Calculated properties

When YPdP (yttrium palladium phosphide) (#187) is calculated with DFT-r2SCAN, the elastic constant C13 is 70.54 GPa, the elastic constant C33 is 157.4 GPa, the elastic constant C44 is 49.32 GPa, the Poisson's ratio (Hill average) is 0.325, the longitudinal speed of sound in a polycrystal is 5.340 km/s and the transverse speed of sound in a polycrystal is 2.717 km/s.
We ran WC on MgTiGa₂ intermetallic (#123) and found that its elastic constant C13 is 60.15 GPa, its elastic constant C33 is 176.6 GPa, its elastic constant C44 is 69.87 GPa, its Poisson's ratio (Hill average) is 0.209, its longitudinal speed of sound in a polycrystal is 5.746 km/s and its transverse speed of sound in a polycrystal is 3.483 km/s.
We ran DFT-r2SCAN on AuPbSeF (P4/nmm) (on the lattice of AgPbSeF) and found that its elastic constant C13 is 54.99 GPa, its elastic constant C33 is 72.33 GPa, its elastic constant C44 is 21.07 GPa, its Poisson's ratio (Hill average) is 0.360, its longitudinal speed of sound in a polycrystal is 3.004 km/s and its transverse speed of sound in a polycrystal is 1.404 km/s.
We ran DFT-PBEsol on Zr₂GaB (zirconium gallium boride) (#166) and found that its elastic constant C13 is 90.77 GPa, its elastic constant C33 is 136.0 GPa, its elastic constant C44 is 83.45 GPa, its Poisson's ratio (Hill average) is 0.280, its longitudinal speed of sound in a polycrystal is 5.566 km/s and its transverse speed of sound in a polycrystal is 3.075 km/s.